First-principles data

HSE gives 2H-MoSe₂ a computed maximum gap around the Fermi energy of 1.350 eV and a computed HOMO-LUMO gap of 1.350 eV. When MoSe2 (P63/mmc) is measured, the band gap is 1.1 eV (2H, bulk, indirect).
GGA-PBEsol predicts that Mg substituting for Li in NaLiNb2O6 in R3 (1 in 4) has a computed maximum gap around the Fermi energy of 2.756 eV and a computed HOMO-LUMO gap of 0.000 eV.
GGA-PBEsol predicts that Cd at the Al position (Cd_Al) (site 2 of 3) in rhombohedral InAl₃O₆ in No. 146 (1 in 12) has a computed maximum gap around the Fermi energy of 3.161 eV and a computed HOMO-LUMO gap of 0.000 eV.
DFT-LDA gives a neutral vacant O site (Va_O) in brucite (H₂MgO₂) (45-atom cell) a computed maximum gap around the Fermi energy of 4.427 eV and a computed HOMO-LUMO gap of 4.427 eV.
GGA-PBE gives monoclinic ScGaAl₂O₆ in No. 8 a computed maximum gap around the Fermi energy of 3.790 eV and a computed HOMO-LUMO gap of 3.790 eV.
vdW-DF gives N at the O position (N_O) (next to 1 Si) in tetragonal Hf₂GeSiO₈ in No. 119 (12.5% N) a computed maximum gap around the Fermi energy of 3.137 eV and a computed HOMO-LUMO gap of 0.392 eV.
HSE06@PBE gives orthorhombic NaOH in No. 57 a computed maximum gap around the Fermi energy of 5.220 eV and a computed HOMO-LUMO gap of 5.220 eV.
HSE gives Sb at the S position (Sb_S) (site 2 of 3) in trigonal Cd₄S₃Te in No. 156 (1 in 12) a computed maximum gap around the Fermi energy of 0.850 eV and a computed HOMO-LUMO gap of 0.000 eV.
HSE06@PBE gives monoclinic Si₅GeN₈ in No. 6 a computed maximum gap around the Fermi energy of 5.503 eV and a computed HOMO-LUMO gap of 5.503 eV.
PBE0 gives monoclinic Sc₃Al₂N₅ in No. 12 a computed maximum gap around the Fermi energy of 2.428 eV and a computed HOMO-LUMO gap of 2.428 eV.
GFN1-xTB (tight binding) gives triclinic Ge₃Si₅ in No. 1 a computed maximum gap around the Fermi energy of 0.308 eV and a computed HOMO-LUMO gap of 0.308 eV.
GGA-PBEsol predicts that a neutral Ba vacancy (6-fold site) in Ba3Mn2O8 in R-3m (26-atom cell) (remark: doubtful) has a computed maximum gap around the Fermi energy of 1.264 eV.
vdW-DF predicts that orthorhombic TiGeO₄ in No. 65 has a computed maximum gap around the Fermi energy of 1.252 eV and a computed HOMO-LUMO gap of 1.252 eV.
GGA-PBEsol gives Zn3SO6 in R3 a computed maximum gap around the Fermi energy of 1.606 eV and a computed HOMO-LUMO gap of 1.606 eV.
PBEsol+D3 predicts that Ga at the Ge position (Ga_Ge) (4-fold site) in rhombohedral Ge₂SiN₄ in No. 160 (1 in 8) has a computed maximum gap around the Fermi energy of 1.950 eV and a computed HOMO-LUMO gap of 0.000 eV.
HSE gives Hf2TiS3Se3 in P3m1 a computed maximum gap around the Fermi energy of 0.354 eV and a computed HOMO-LUMO gap of 0.354 eV.